AsClSe in P3m1, #156, +3% equibiaxial strain in (0001) by r2SCAN+D4 => computed minimum direct band gap 1.255 eV